Calculated properties

| compound | space group | functional | theoretical QP gap at the G0W0 level [eV] |
|---|---|---|---|
| BeFO4PRa | Cc | G0W0 from r²SCAN | 9.26 |